Simulation summary

DD-PBE0 on HSE06 geometries predicts that lutetium at the hafnium position in o-hafnia (No. 29) (q = 0, S = 1/2, approximately C1 symmetry) (remark: a lower, rearranged state exists; the defect's images may have set the spin's place; the electron may be partly the host's own) has a net unpaired spin on all hafnium atoms combined of -0.04 electrons, a net unpaired spin on all lutetium atoms combined of 0.01 electrons and a net unpaired spin on all oxygen atoms combined of 1.03 electrons.
harmonic transition-state theory on rev-vdW-DF2 gives Hf(HBr)(NH2)Br2(ads) → Hf(NH2)Br2(ads) + HBr(ads) on mixed-terminated (Hf/N) HfN(100) (remark: this method missed its lab check on barriers; a structure isn't fully relaxed; a bond is so stretched that an adsorbate may be little more than its pieces; freeing the products takes more than this barrier; the barrier may be far too high, as the path may not begin at the reactant's lowest pose; only an estimate, as no saddle converged; a reactant or product has no intact minimum) a lg(k_fwd/s⁻¹) at 200 °C of 7.2, a lg(k_fwd/s⁻¹) at 300 °C of 8.1 and a lg(k_fwd/s⁻¹) at 400 °C of 8.7.
TASK gives substitutional Al on the Si site near the interface of SiO2 on the polar faces of Al0.25Ga0.75N (5.7 Å into amorphous SiO2 from interface 2 (N face, (000-1), of Al0.25Ga0.75N), site bonded to 4 O) (remark: one site in one model; one charge is only metastable; includes a wider rearrangement of the stack; involves a charge at which the stack's own anions bond to each other; not converged with the cell's size; the same calculation in HSE06 missed its lab check) a defect transition level (+2/0) above EV of Al0.25Ga0.75N of -0.29 eV.
DD-r2SCAN predicts that a defect pair of a gallium-site vacancy and manganese at the gallium position in gallium nitride (most stable geometry for each charge state) (remark: the spin is unsure; not checked against measurements) has an acceptor ionization energy (0/-1) of 1.74 eV, a pressure coefficient of the energy separation from the VBM up to the (0/-1) level of -4 meV/GPa and a d[EC − ε(0/-1)]/dP of 41 meV/GPa.
ωB97X-D3(BJ) gives the reactant complex of the gas-phase ligand exchange Ir(Me-amd)(CO)2 + SiH2Cl2 → IrCl(CO)2 + SiH2ClN(C(CH3)(NCH3))(CH3) (singlet; Me-amd: N,N'-dimethylacetamidinate) an entropy difference ΔS vs. free reactants (298 K, 1 bar) of -168.7 J/(mol K) and a total Hirshfeld charge of the reactant 1 fragment of 0.08 e.
LAK on r2SCAN geometries gives cadmium-doped GaAlAs2 (P-4m2) containing 3.4×10²⁰ cm⁻³ of substitutional Cd_Al (3.12% of that sublattice) (periodically doped ordered alloy, neutral impurities, r2SCAN cell parameters from before doping, excluding SOC) (remark: not checked against measurements) a Fermi-surface band velocity as a fraction of the undoped band's, corrected for folding by the dopant superlattice of 0.86, an unfolded-band spectral weight at kF of 71 %, a contribution of cadmium orbitals to the band on the Fermi surface (FS) of 5.1 % and a fraction of the band on the replaced host atom prior to doping, at the Fermi surface of 0.3 %.
HSE gives Mg on Zn's site next to W on In's site in InGaZnO4 (P2/m) (Ga and Zn ordered in rows, charge +1, spin 1, on the In site with 6 O at a mean 2.19 Å, about C1 symmetry, nucleus: Zn with 4 O at 1.96 to 2.04 Å, 3.55 Å from the atom with the most spin) (remark: sensitive to the k-mesh; the isotropic part lacks core polarization) a ⁶⁷Zn Fermi contact parameter a of 2.92 MHz and a ⁶⁷Zn anisotropic hyperfine constant b (A∥ = a + 2b) of 0.17 MHz.
r2SCAN+rVV10 predicts that an antiparallel bilayer of CdI2-type CaCl2 midway between AbC AcB and AbC BaC stacking (stacking order: bottom → top, anions: uppercase) (remark: not checked against measurements) has an E − E(AbC AcB) of 16.90 meV per unit cell and a vertical distance between the nearest atomic planes of adjacent layers of 3.094 Å.
CCSD(T)//ωB97X-D3(BJ) predicts that Si(tBu)F3 + e⁻ → SiF3⁻ + •C(CH3)3 (DEA, gas phase) (remark: not checked against measurements) has a thermochemical reaction threshold ΔE(0 K) of 1.60 eV.
LAK on r2SCAN geometries gives an O atom (bonded to 2 In and 1 Ga; 3.10 Å from the defect) at an O vacancy (charge 0; the missing O was bonded to 2 In and 2 Ga; nearest metals In at 1.9 Å, Ga at 1.9 Å, Ga at 2.4 Å, In at 2.4 Å and In at 3.6 Å) in amorphous indium gallium zinc oxide with an atomic ratio of In:Ga:Zn = 2:3:1 (remark: such values missed their lab check; a learned potential made the glass) a ¹⁷O quadrupole coupling constant (C_Q) of 4.71 MHz.
ωB97X-D3(BJ) gives the reactant complex of the gas-phase ligand exchange Ni(tmeda)Cl2 + SiH3N(CH3)2 → Ni(N(CH3)2)(tmeda)Cl + SiH3Cl (triplet; tmeda: tetramethylethylenediamine) a Ni–Cl distance (bond broken in the reaction) of 2.29 Å, a bond order (Mayer) of the Ni–Cl bond broken on going from reactants to products of 0.68, a Si–N distance (bond broken in the reaction) of 1.79 Å, a bond order (Mayer) of the Si–N bond broken on going from reactants to products of 0.88, a d(Ni–N) for the bond formed by the reaction of 2.23 Å and a Mayer bond order of the Ni–N bond formed in the reaction of 0.33.
transition-state theory on RPBE with r2SCAN+rVV10's prefactor predicts that a single Bi adatom on Cu(110) (remark: the same calculation in r2SCAN+rVV10 missed its lab check on barriers) has a single-path hopping rate in the most favourable direction at 25 °C of 4.4e+07 s⁻¹, a single-path hopping rate in the most favourable direction at 100 °C of 3.4e+08 s⁻¹, a single-path hopping rate in the most favourable direction at 250 °C of 3.6e+09 s⁻¹ and a single-path hopping rate in the most favourable direction at 400 °C of 1.3e+10 s⁻¹.
harmonic transition-state theory on RPBE//rev-vdW-DF2 gives the reaction Zn(C2H5)2* → Zn(C2H5)* + C2H5* on Mo(110) precovered with 3.6 C2H5 per nm² (1.12 nm² cell) (remark: the layer rearranges into a higher form than its reference, and a lower one may exist; an adsorbed state may be short-lived; may be too fast, as any rise to the separated fragments isn't counted; the reactant is unbound in this method, so this means little) a lg(k_fwd/s⁻¹) at 200 °C of 13.0, a lg(k_fwd/s⁻¹) at 300 °C of 13.1 and a lg(k_fwd/s⁻¹) at 400 °C of 13.1.
r2SCAN on r2SCAN+rVV10 geometries predicts that a surface Ta atom (bonded to 10 Ta, and to Si of the adsorbate; 0.1 Å above the adsorbate-free surface's top heavy atom) beside the adsorbed product of the step SiH3* → SiH2* + H* (earlier: SiH4 dissociates at its bond to H) on clean (110) surface of tantalum (surface coverage 0.81 nm⁻²) (remark: the product may have lower forms) has an atoms-in-molecules (AIM) charge on Ta in the ground state of 0.15 e and a Bader charge on Ta in the core-hole state, including the charge of the hole of -0.59 e.
r2SCAN on r2SCAN+rVV10 geometries predicts that a C atom (in C4H10AlO; bonded to 3 H and C; one of 2 alike) of the adsorbed product of the step AlMe2(OiPr) → AlMe(OiPr)* + Me* on clean (10-10) surface of wurtzite ZnO (surface coverage 0.75 nm⁻²) (remark: the product may have lower forms) has an atoms-in-molecules (AIM) charge on C in the ground state of -0.01 e, a Bader charge on C in the core-hole state, including the charge of the hole of -1.11 e, a screening electrons gained by the adsorbate with the core hole (Bader count, which overstates charge transfer) of 0.14 and a spread of the C 1s initial-state shifts across like atoms (highest minus lowest) of 0.19 eV.
r2SCAN with a full core hole gives an O atom (neighbours Zn at 1.93 Å (which has 4 O), Zn at 1.94 Å (4 O), Zn at 1.94 Å (4 O), In at 2.26 Å (6 O)) in In-Zn-O in the amorphous phase (In:Zn at. ratio 1:3) (pristine structure from quench run 5, 1 eV line broadening, absolute energy scale set by the measured peak of ZnO) (remark: not checked against measurements; a learned potential made the glass) a peak absorption cross section at the oxygen K edge (1st peak out of 3) of 0.88 Mb, an O K-edge XAS peak cross-section (peak 2 of 3) of 0.93 Mb and a photoabsorption cross-section σ at the 3rd of 3 O K-edge peaks of 0.55 Mb.
G0W0@ωB97X-D3(BJ)//ωB97X-D3(BJ) gives gaseous SnMe(NH2)2 (name: diamido(methyl)tin) (remark: not checked against measurements) a negative of the energy of occupied level 13 relative to vacuum, counted from the highest, degenerate levels grouped of 16.0 eV, a negative of the energy of occupied level 14 relative to vacuum, counted from the highest, degenerate levels grouped of 22.1 eV, a negative of the energy of occupied level 15 relative to vacuum, counted from the highest, degenerate levels grouped of 25.7 eV and a negative of the energy of occupied level 16 relative to vacuum, counted from the highest, degenerate levels grouped of 26.0 eV.
LAK with a full core hole on r2SCAN geometries gives an O atom (neighbours Ga at 1.80 Å (which has 4 O), Zn at 1.89 Å (4 O), Zn at 1.95 Å (4 O)) in amorphous In-Ga-Zn oxide (In:Ga:Zn = 1:3:6) (defect-free, quenched sample 8, 1 eV broadening, energy scale calibrated to ZnO's measured peak) (remark: such values missed their lab check; a learned potential made the glass) an O K-edge XANES onset energy at σ = 0.25 Mb of 532.23 eV, a normalized first moment of the O K-edge XAS spectrum over 528–548 eV of 538.85 eV, an O K-edge XANES peak energy (peak 1 of 5) of 534.9 eV, a photon energy of O K-edge absorption peak 2 of 5 of 537.7 eV, a hν at O K-edge XAS peak 3 of 5 of 541.1 eV and an O K-edge XAS peak position (4th of 5 peaks) of 543.5 eV.
ωB97M-V/C-PCM//B3LYP-D4 gives Si-H cleavage, SiH(GeH3)2-H cluster for SiGe, OH⁻ with N(CH3)4⁺, aqueous (3 additional explicit water molecules, 1 M preassociated etchant, associative pathway) (remark: this method missed its lab check; the change with temperature is unreliable; rough, as its top isn't a saddle) a log10 of the pseudo-first-order Eyring rate constant per bond in s⁻¹ at 80 °C and 1 mol/L preassociated etchant of 3.0.
r2SCAN+rVV10 predicts that the band of the Hf-Cl stretch of Cl bonded to Hf (one mode per cell) at the reacting site before the step HfCl3* → HfCl2* + Cl* (earlier: HfCl4 dissociates at its bond to Cl) on clean (-111) surface of ZrO2 in the monoclinic phase (simulation cell of 1.3 nm²) has a mean bond distance of the stretching bonds of 2.319 Å and a Cartesian force constant of the bonded pair projected onto the bond axis of 15.6 eV/Å².
r2SCAN+rVV10 gives a wurtzite Al0.67Sc0.33N(0001) thin-film capacitor with its top and bottom Al(111) electrodes shorted together (8 cation planes thick, ordered alloy with zigzag chains of the rarer cation, fcc Al strained to fit the film, abrupt single-domain model, polarized from bottom to top, with one N vacancy in the layer of cation plane 6 from the bottom, one per 55 Å², neutral cell, planes counted from the interface that the polarization points away from) (remark: not checked against measurements; an electrode reconstructed) a polar cation–anion offset (out of plane, cation plane no. 1) of 0.45 Å, a polar cation–anion offset (out of plane, cation plane no. 2) of 0.47 Å, a polar cation–anion offset (out of plane, cation plane no. 3) of 0.47 Å, a polar cation–anion offset (out of plane, cation plane no. 4) of 0.47 Å, a polar cation–anion offset (out of plane, cation plane no. 5) of 0.46 Å and a polar cation–anion offset (out of plane, cation plane no. 6) of 0.52 Å.
r²SCAN gives interstitial O near the interface of amorphous HfO2 on amorphous SiO2 (1.0 Å into the amorphous HfO2 from interface 2, bonded to 2 Hf + 1 O at charge +2, bonded to 2 Hf + 1 Si at charge -2) (remark: one site in one model; the defect moves or rebonds away from this site; not converged with the cell's size; the same calculation in HSE06 missed its lab check) a defect effective U parameter centered on charge state -1 of -0.39 eV.
LAK ΔSCF on r2SCAN geometries gives an In atom (with a share of the trapped electrons; neighbours O at 2.12, 2.14, 2.20, 2.24 and 2.36 Å; nearest metal Ga at 3.08 Å; 2.83 Å from the defect) at interstitial H (charge -1; as a hydroxyl; nearest metals In at 2.5 Å, Ga at 2.7 Å, In at 2.8 Å, In at 2.8 Å and Ga at 2.9 Å) in In-Ga-O in the amorphous phase (In:Ga at. ratio 2:1) (remark: not checked against measurements; a learned potential made the glass; it may ionize in a larger cell; metals trap two of the electrons, and in HSE06 such forms are almost never as stable as charge +1; includes a lasting rearrangement of the glass; without the cell's charged background, about 0.2 eV higher per unit of positive charge) an In 3d core-level binding energy shift relative to the In average in the defect-free film of -0.19 eV.
DD-RSH-CAM gives titanium at the bismuth position in rhombohedral bismuth telluride (remark: spin-orbit coupling matters here, and is left out; less sure for a partly filled d or f shell; a charge may not be stable; this method missed its lab check) an acceptor ionization energy (0/-1) of 0.65 eV and a transition level ε(0/-1) measured down from the CBM of 0.04 eV.